With r²SCAN+rVV10, we obtain for a surface Si atom (bonded to 3 Si, and to Cl of the adsorbate; 1.3 Å below the adsorbate-free surface's top heavy atom) beside reacted AlMe2Cl (split into CH3AlCl (on Si) and CH3 (on Si)) on bare Si(111), with adatoms and rest atoms (2×2) (coverage 0.65 per nm²) (remark: the real surface's full reconstruction is left out; other products may be lower) a min. Si-Si bond distance of 2.38 angstrom, a longest Si-Si bond distance of 2.39 angstrom and a surface–adsorbate Si–Cl bond length of 2.24 angstrom.